First-principles data

rhombohedral CdZnS2 [R3m]; r2SCAN meta-GGA; lowest optical phonon frequency at Γ (imaginary shown as negative): 34.11 cm-1; lattice thermal conductivity perpendicular to the c axis at room temperature: 7.818 W/(m K)